1. willemite-II N4Si3: GGA-PBEsol theoretical widest band gap in the vicinity of the Fermi level 3.912 eV, theoretical HOMO-LUMO energy gap ΔEHL 3.912 eV [observed: N4Si3 (amorphous): band gap 5.0 eV (298 K)]
2. (100)-oriented CdSTe4Zn4 surface [Imm2, No. 44], film 4.3 angstroms in thickness: GGA-PBE valence band maximum below the vacuum level 5.5 eV
3. NaO3Br [P213]: PBE+D4 mh* (harmonic average over directions) 8.170 m0
4. (110)-oriented B1 OZn surface, film 10.7 angstroms in thickness: GGA-PBE electron work function 5.1 eV [observed: OZn (phase not stated): work function 4.4 eV (powder, before Cs deposition)]